Computed values

Compound & Symmetry & System & Functional & Remark & Result \\
\hline
Cs3RbBrICl2 & P4/mmm, no. 123 & - & WC & doubtful: it includes the strain energy of another functional's geometry & formation enthalpy -1.86 eV atom⁻¹ \\
Ti2ZrMoC4 & C2/m & -1.5% biaxial strain in the (001) plane & rSCAN & - & electronic density of states near the Fermi level (within about 0.2 eV) 0.326 states/eV per atom \\
B2NP & P-6m2, no. 187 & - & rev-vdW-DF2 & without LO-TO splitting & highest Γ-point phonon frequency 1337 cm-1 \\
InAlSb2 & P-4m2 & -0.75% biaxial strain in the (001) plane & PBEsol & - & strain perpendicular to the (001) plane 0.803 % \\
CuAu-ordered GaP0.5As0.5 & P-4m2, no. 115 & - & GFN1-xTB (tight binding) & - & V/N 23.2 Å³ per atom \\
AlCu & R-3m, no. 166 & - & PBEsol+SOC & - & electronic density of states near the Fermi level (within about 0.2 eV) 0.347 states/eV per atom; mean Fermi velocity ⟨vF⟩ 8.700 10⁵ m/s \\
zinc-blende HgSe & F-43m, no. 216 & (111) biaxial strain, ε∥ = +2.4%, ε⊥ = 0 & LDA & - & lowest optical phonon frequency at Γ (imaginary shown as negative) 120.9 cm-1 \\
hcp Re & - & uniaxial strain ε = +0.8% along [1-100] & PET-OMat-S (machine-learned potential) & - & strain energy 1.140 meV atom⁻¹; tension-positive uniaxial stress 2.941 GPa \\
hcp Co & P63/mmc, no. 194 & (0001) biaxial strain, ε∥ = +1.6%, ε⊥ = 0 & MEAM (force field) & - & strain energy 7.772 meV atom⁻¹; average in-plane stress (σxx + σyy)/2 (tensile > 0) 6.753 GPa \\
AlGa2Sb3 & P3m1, no. 156 & (10-10) plane strained biaxially by -1% & r2SCAN & - & calculated direct gap Eg,dir 0.463 eV \\
PtNbS4 & P2/m, no. 10 & pressurized to 6 GPa & CHGNet 0.3.0 (machine-learned potential) & - & V/N 17.5 Å³ per atom \\
Ge2SbAsTe5 & P3m1, no. 156 & - & rev-vdW-DF2 & - & V/N 28.8 Å³ per atom \\
Sn2GeSi5 & R3m & -1% biaxial strain in the (100) plane & PET-OMat-S (machine-learned potential) & - & strain energy 2.197 meV atom⁻¹; average in-plane stress (σxx + σyy)/2 (tensile > 0) -1.454 GPa \\
ordered Sc0.5Ga0.5N & P4/mmm, no. 123 & using the ScInN2 cell parameters & PBE & doubtful & electronic density of states near the Fermi level (within about 0.2 eV) 0.085 states/eV per atom \\
Zr2HfSr3O9 & P4/mmm, no. 123 & - & PBEsol & - & me* 0.49 mₑ \\
GaIn3P2As2 & Pmm2, no. 25 & - & r2SCAN & - & V/N 25.6 Å³ per atom \\